When gaseous CuC14H25N2O in the saturated vapor over solid Cu2(C14H25N2O)2 (C14H25N2O has SMILES COC(=NC1CCCCC1)[N-]C1CCCCC1) (molecular solid, P21/c, 2 f.u. per primitive cell) is calculated with r²SCAN+rVV10//rev-vdW-DF2 (remark: the same calculation in rev-vdW-DF2 missed its lab check on differences between like compounds; melting and decomposition are ignored; a very soft mode may overstate the entropy and pressure), the mole fraction (at the temperature where the vapor pressure is 1 Torr) is 2.6e-17.

When the reaction ring-C6* → chain-C6* on Ni-terminated δ-Ni2Si(100) (axes b < a < c) (chain-C6: a chain of bare carbon atoms, ring-C6: a ring of bare carbon atoms) is calculated with RPBE//rev-vdW-DF2, the activation barrier from the adsorbed reactant is 0.27 eV.

We ran harmonic transition-state theory on optB88-vdW//rev-vdW-DF2 on the step in which adsorbed CH3N(CH2)CH2CN(CH3)CH3 and adsorbed O react to give adsorbed CH3N(CH)CH2CN(CH3)CH3 and adsorbed OH on Ni(111) (remark: the same calculation in rev-vdW-DF2 missed its lab check on barriers) and found that its log10 of the forward rate constant in s⁻¹ (200 °C, per site at unit coverages) is -0.4, its log10 of the forward rate constant in s⁻¹ (300 °C, per site at unit coverages) is 2.1, its log10 of the forward rate constant in s⁻¹ (400 °C, per site at unit coverages) is 3.8 and its log10 of the backward rate constant in s⁻¹ (300 °C, per site at unit coverages) is 4.5.

When Mg on Ti's site in amorphous Ti42C17N41 (mean over sites) is calculated with PBEsol on r²SCAN geometries (remark: not checked against measurements; a learned potential made the glass; sites were chosen for an easy hop of the host's atom), the barrier to hop into a neighbouring Ti vacancy is 0.43 eV.

When bis(cyclopentadienyl)dihydridomolybdenum adsorbed on clean ruthenium (0001) surface (cell footprint 1.01 nm², gas pressure set to 10 Pa) is calculated with transition-state theory on optB88-vdW//r²SCAN+rVV10 (remark: not checked against measurements; crowded by its periodic images; the adsorbed molecule has a nearly broken bond), the log10 of the equilibrium fractional coverage by the intact molecule, ignoring reactions (250 °C) is 0.0.

When an S atom (in CH4O2S, which has no bond to the surface; bonded to 2 O and C) of reacted MeSO3H (split into CH4O2S (with no bond to the surface) and O (on Si)) on dimerized Si(100) (2×1) fully covered by OH/H pairs, one per dimer, with the OH groups in line along one side of the row (adsorbed at an areal density of 0.85/nm²) is calculated with HSE06 ΔSCF on r²SCAN+rVV10 geometries (remark: its lab check passed, but had no case like this; other products may be lower), the core-level S 2p3/2 binding energy (from the vacuum level of the adsorbate-free surface, calibrated to one measured line) is 170.90 eV.

When AlBrI3 adsorbed on Al/Sc-terminated Al3Sc(111) is calculated with r²SCAN+rVV10//rev-vdW-DF2 (remark: the same calculation in rev-vdW-DF2 missed its lab check; some starts fell apart, so it may be short-lived), the formation energy (against Al(s), HBr(g), HI(g) and H2(g)) is -6.42 eV.

We ran HSE06-D3(BJ)//r²SCAN+rVV10 on the reaction H2O(g) → OH* + H* (dissociative adsorption; OH goes to the Si atom and H to the C atom) at two bonded surface atoms (bare Si and bare C) on otherwise H-covered 4H-SiC(11-20) (1.07 nm² cell) (remark: r2SCAN+rVV10 missed its lab check on barriers) and found that its activation barrier (from the adsorbed state) is 0.14 eV, its transition-state energy (relative to the separated reactants) is -0.93 eV and its reverse barrier is 3.03 eV.

When a surface Si atom (bonded to 3 O, and to F of the adsorbate; 1.5 Å below the adsorbate-free surface's top heavy atom) beside reacted F2 (split into 2 × F (on Si)) on dried amorphous SiO2, with strained, exposed Si and 1.4 free OH per nm² (coverage 0.69 per nm²) is calculated with r²SCAN on r²SCAN+rVV10 geometries (remark: one small patch, and a learned potential made the glass; the surface is metastable, as it has a lower form; other products may be lower), the Bader charge of Si (ground state) is 3.24 e and the Bader charge of Si (with the core hole, counting its charge) is 3.51 e.

We ran HSE on a copper interstitial defect in zircon (ZrSiO4) (remark: a lower state may be missing; the carriers may be the host's own; less sure for a partly filled d or f shell; the host's gap may be too narrow; this method missed its lab check) and found that its transition level above valence band (+2/+1) is 2.14 eV, its transition level below conduction band (+2/+1) is 4.31 eV, its transition level above valence band (+1/-1) is 5.71 eV and its transition level below conduction band (+1/-1) is 0.74 eV.

We ran ωB97M(2)//PBE0-D3(BJ) on the gas-phase reaction SiH3(NsBu2) → SiH(NsBu2) + H2 and found that its reaction enthalpy at 298 K is 145.6 kJ/mol.

We ran CCSD(T)//ωB97X-D3(BJ) on bond scission in a free AlF(NH2)2 molecule to form AlF(NH2) and NH2 (remark: not checked against measurements) and found that its bond dissociation energy at 0 K is 4.61 eV.

We ran PBEsol on r²SCAN geometries on vacancy-mediated tantalum self-diffusion in tantalum disilicide (TaSi2) (space group P6222) (self-diffusion, X-rich limits taken at the pure elements or where vacancies form spontaneously, without other compounds of the system) (remark: the same calculation in r2SCAN missed its lab check; diffusion in real samples may be far faster) and found that its activation energy of diffusion with equilibrium vacancies (Ta-rich) is 8.85 eV and its activation energy of diffusion with equilibrium vacancies (Si-rich) is 7.11 eV.

When CH2CCHC adsorbed on the Si-precovered (13.7 nm⁻²), Co/Si-terminated (100) surface of CoSi (supercell area of 1.17 nm²) is calculated with rev-vdW-DF2, the net Bader charge on the adsorbate is -2.01 e, the work function change on adsorption is -0.21 eV and the highest harmonic wavenumber of the adsorbate is 3113 cm-1.

When a Cl atom (in CH3AlCl; bonded to Al) of reacted AlMe2Cl (split into CH3AlCl (on Ge) and CH3 (on Ge)) on adsorbate-free Ge(100) with buckled Ge-Ge dimers in a p(2×2) arrangement (adsorbed at an areal density of 0.78/nm²) is calculated with PBEsol ΔSCF on r²SCAN+rVV10 geometries (remark: its lab check passed, but had no case like this; other products may be lower), the core-level Cl 2p3/2 binding energy (from the vacuum level of the adsorbate-free surface, calibrated to one measured line) is 203.25 eV.

We ran one-shot HSE06 on r²SCAN+rVV10 orbitals and geometries on a free-standing ZrO2 slab (parent phase: tetragonal P42/nmc, orientation: (112), cation layers: 8) (3.6 × 3.6 × 5.2 Å cell setting, -1.5% equibiaxial strain, adsorbate-free) (remark: not checked against measurements; the k-mesh can miss a band edge) and found that its electron affinity (from the bulk band edge, mean of both faces) is 2.02 eV.

We ran rev-vdW-DF2 on SiH3Cl/C54-TiSi2(001), clean surface (coverage 0.64 per nm², reacted: split into SiH3 (on Si and Ti) and Cl (on Ti), 1 Si-Cl bond opened) (remark: not checked against measurements; the thin slab distorts; the surface is metastable, as it has a lower form; other products may be lower) and found that its reactive adsorption energy from the gas (negative if exothermic) is -2.32 eV.

When an O atom (bonded to 1 Ga and 3 Zn; 2.81 Å from the defect) at an O vacancy (charge +2; the missing O was bonded to 1 In, 1 Ga and 2 Zn; nearest metals Zn at 1.8 Å, In at 2.1 Å, Zn at 2.5 Å, Ga at 2.7 Å and Zn at 3.1 Å) in amorphous mixed oxide of indium, gallium and zinc in the atomic proportions 2:1:3 is calculated with r²SCAN (remark: such values missed their lab check; a learned potential made the glass; includes a lasting rearrangement of the glass), the quadrupole coupling C_Q of ¹⁷O is 2.93 MHz and the field-gradient asymmetry η is 0.89.

We ran PBEsol (partly with r²SCAN force constants) + T-matrix and Boltzmann transport on platinum incorporated on the gallium sublattice in β-gallia (space group C2/m) (1×10²⁰ defects per cm³ on octahedral gallium sites, each of charge +1, ignoring scattering by free electrons and holes) (remark: the same calculation in r2SCAN missed its lab check on dopants that give free carriers; the defect's scattering is probably a little low) and found that its mean phonon-defect scattering rate from the force-constant change alone (1.5 THz) is 0.78 ns⁻¹, its mean phonon-defect scattering rate from the force-constant change alone (2 THz) is 3.3 ns⁻¹, its mean phonon-defect scattering rate from the force-constant change alone (3 THz) is 14 ns⁻¹, its mean phonon-defect scattering rate from the force-constant change alone (4 THz) is 34 ns⁻¹ and its mean phonon-defect scattering rate from the force-constant change alone (6 THz) is 55 ns⁻¹.

When the reaction Na-O + H2O → Na-OH + H-O of one molecule with one Na-O bond in Na2Si2O5 in the amorphous state (for cleavage of one typical Na–O bond of length 2.2 Å, Na center bound to 6 O, departing O bound to 1 Si and 3 Na, angles at O of 93°, 103° and 124° to the bond) is calculated with r²SCAN+rVV10 (remark: this method missed its lab check on reaction energies; a learned potential made the glass; other bonds change too; the search is unsure in glasses with a metal; the attacked bond doesn't fully break), the free energy of reaction (each gas at 1 bar, 25 °C) is 0.60 eV, the free energy of reaction (each gas at 1 bar, 400 °C) is 1.23 eV and the free energy of reaction (each gas at 1 bar, 900 °C) is 2.02 eV.

When lanthanum- and gallium-doped Pca2_1 Hf0.5Zr0.5O2 with the two dopants on 3.12% and 3.12% of the cation sites respectively and 1.56% of the O sites vacant for charge compensation (zero stress, single Hf15Zr15LaGaO63 SQS, homogeneous polarization switching via Pbcm, O ions crossing the cation planes) is calculated with r²SCAN (remark: not checked against measurements), the switching barrier is 149.2 meV per formula unit, the energy of the reversed state relative to the start, with the dopants left in place is 0.0 meV per formula unit and the spontaneous polarization (half the charge switched along c) is 68.4 μC/cm².

When the reaction Si2H6(g) → Si2H5* + H* (dissociative adsorption; Si2H5 goes to the P atom and H to the Si atom) at the two atoms of one dimer (bare Si and bare P) on clean Si(001)-(2×1) surface (2.36 nm² supercell) is calculated with transition-state theory on rev-vdW-DF2//r²SCAN+rVV10 (remark: r2SCAN+rVV10 missed its lab check on barriers), the log10 of the rate constant of crossing the barrier in s⁻¹ (from the adsorbed state, 800 °C) is 9.6 and the log10 of the rate constant of crossing the barrier in s⁻¹ (from the adsorbed state, 1000 °C) is 10.0.

We ran a collision-limit estimate on ωB97M(2)//PBE0-D3(BJ) on the gas-phase reaction Se(NEt2)2 → Se(NEt2) + NEt2 (remark: not checked against measurements) and found that its log10 of an upper bound on the high-pressure rate constant in s⁻¹ (200 °C) is 0.7, its log10 of an upper bound on the high-pressure rate constant in s⁻¹ (300 °C) is 4.1 and its log10 of an upper bound on the high-pressure rate constant in s⁻¹ (400 °C) is 6.5.

When adsorbed CHCCHCHCHO on Mo(110) is calculated with detailed balance with unit sticking on rev-vdW-DF2 (remark: this method missed its lab check on binding energies), the log10 of the desorption rate constant in s⁻¹ (200 °C) is -45.7, the log10 of the desorption rate constant in s⁻¹ (300 °C) is -34.1 and the log10 of the desorption rate constant in s⁻¹ (400 °C) is -26.0.